Compound; Space group; Case; Method; Harmonic frequency [1/cm]; ω_harm (64-site cell, 1 k-point) [1/cm]; Harmonic wavenumber ν̃ with the defect's carbon-12 atom replaced by carbon-13 [1/cm]; Harmonic wavenumber for ²⁸Si → ³⁰Si substitution at a site 1.65 Å from the F atom of the defect [1/cm]
diamond cubic Si; Fd-3m; interstitial C next to interstitial F, charge 0, Cs symmetry, local vibrational mode: the highest of 3; r2SCAN; 888; 897; 860; 884